BN (boron nitride) [P6̄m2, no. 187], atomically thin sheet, 4 monolayers; rev-vdW-DF2 (remark: doubtful); valence band maximum below the vacuum level 6.04 eV